DFT results

r2SCAN run on Co2ZrGe2 (I4/mmm), (110)-plane biaxial strain: +1.6%, cell clamped out of plane finished: N(E) within ~0.2 eV of E_F = 0.550 states/eV per atom, strain energy = 9.366 meV per atom, avg. in-plane stress (+ = tension) = 6.195 GPa
HISS run on Y2NiZn (P4/mmm) finished: N(E) within ~0.2 eV of E_F = 0.433 states/eV per atom
LDA (VWN) run on Co2N (Pnnm) finished: N(E) within ~0.2 eV of E_F = 0.882 states/eV per atom
SCAN+rVV10 run on Ge2S3 (R-3m) finished: N(E) within ~0.2 eV of E_F = 0.305 states/eV per atom